{"formula": "glassy La₂Hf₂O₇", "case": "reaction Hf-O + H2 → Hf-H + H-O of one molecule with one Hf-O bond, attack on Hf with 6 O ligands, at one bond of length 1.98 Å selected for a low TS, leaving O attached to 1 Hf and 2 La at 106° and 128° relative to the bond", "xc": "transition-state theory on r²SCAN+rVV10", "remark": "not checked against measurements; a learned potential made the glass; other bonds change too; the search is unsure in glasses with a metal; rough, as the saddle's unstable mode wasn't resolved; the attacked bond doesn't fully break; the energy may include a settling of the glass; no tunnelling or back reaction", "log₁₀ of the pseudo-first-order rate constant per bond in s⁻¹, in equilibrium with gas at 1 bar and 400 °C": -1.3, "log₁₀ of the pseudo-first-order rate constant per bond in s⁻¹, in equilibrium with gas at 1 bar and 900 °C": 1.8}